Within PBE0-D3(BJ)//ωB97X-D3(BJ), the gas-phase ligand exchange Co(Me-amd)2 + Al(CH3)3 → Co(Me-amd)(CH3) + Al(Me-amd)(CH3)2 (Me-amd: N,N'-dimethylacetamidinate) (remark: not checked against measurements) is found to have an enthalpy of TS 2 of 2 at 298 K relative to the separated reactants, quartet surface of -78.2 kJ mol⁻¹. An Ir dopant on a Si site in 4H-SiC (P6$_{3}$mc) (4H, charge state -2, S = 3/2, hexagonal Si site, approximately C_3v symmetry) was studied in HSE06, where its N↑ − N↓ summed over all C atoms equals 1.08 electrons, its N↑ − N↓ summed over all Ir atoms equals 1.29 electrons and its N↑ − N↓ summed over all Si atoms equals 0.63 electrons. Within RPBE, a 6-atom Zn cluster on Ag(111) (unreacted with the surface) (remark: the same calculation in r2SCAN+rVV10 missed its lab check) is found to have an E(heaped or upright) − E(flat-lying) of 0.03 eV. Within r2SCAN with semicore states, an O atom (bonded to 2 Ga and 1 Zn at 1.88 to 1.92 Å) in amorphous Ga-Zn oxide (Ga:Zn = 1:5) (defect-free, quenched sample 4) (remark: such values missed their lab check; a learned potential made the glass) is found to have a ¹⁷O quadrupolar coupling constant C_Q of 4.74 MHz. A Ge dopant on a La site in hexagonal La$_{2}$O$_{3}$ (P$\bar{3}$m1) (charge -2, spin 1/2, about C1 symmetry, nucleus: O with 1 Ge at 1.94 Å and 3 La at 2.37 to 2.55 Å, 1.94 Å from the atom with the most spin) was studied in HSE06 (remark: this charge is never the stable one), where its local p-channel spin population (PAW-sphere projection) equals 0.044 electrons. Within PBEsol on HSE06 geometries, a Si vacancy (charge -2; spin moment 2 μB; 3.8 Å into the 4H-SiC from the interface; nearest its centre are C at 2.0 Å, C at 2.1 Å and C at 2.1 Å) in a stack of SiO$_{2}$/4H-SiC(11$\bar{2}$0) interface (remark: atoms' shifts narrowly missed their lab check; one small model of the interface) is found to have a defect-induced initial-state ΔE$_{B}$(C 1s) for one atom at a distance of 2.0 Å from the defect center of -1.59 eV, an initial-state ΔBE(C 1s) due to the defect (single atom, 3rd highest ΔBE of 3 site types 2.1 Å from defect center) of -2.17 eV, a change in C 1s binding energy on introducing the defect (initial-state model, single-atom value, 2nd highest among 3 kinds of site 2.1 Å from the defect centre) of -0.87 eV, a defect-induced C 1s XPS binding energy shift in the initial-state approximation for the one atom of the highest-valued of 3 types located 2.1 Å from the center of the defect of -0.78 eV, a defect-induced initial-state Si 2p core-level shift averaged over 2 atoms at 3.0 Å from the defect centre, 3rd highest of the 3 groups at that distance of -1.19 eV and a change in Si 2p binding energy on introducing the defect (initial-state model, single-atom value, 2nd highest among 3 kinds of site 3.0 Å from the defect centre) of -0.98 eV. The reaction Ga(CH3)3(g) → Ga(CH3)2* + CH3* (dissociative adsorption; Ga(CH3)2 goes to the N atom and CH3 to the In atom) at two bonded surface atoms (bare In and bare N) on clean (10$\bar{1}$0) surface of GaN (1.32 nm² surface cell) was studied in ωB97M-V//r2SCAN+rVV10 (remark: not checked against measurements), where its E$_{ads}$ before reaction (negative = bound) equals -2.03 eV and its product energy referenced to the separated reactants equals -3.00 eV. Within LAK on r2SCAN geometries, an In atom (bonded to 5 O and 1 H; to 6 O without the defect; 2.28 Å from the defect) at an O vacancy holding one H (charge +1; as H on metal; the missing O was bonded to 4 In; nearest metals In at 2.2 Å, In at 2.3 Å, In at 2.3 Å, In at 2.6 Å and In at 3.9 Å) in In$_{2}$O$_{3}$ in the amorphous phase (remark: such values missed their lab check, which had only other elements; a learned potential made the glass) is found to have a ¹¹⁵In quadrupole coupling C_Q (eQV_zz/h) of -218 MHz.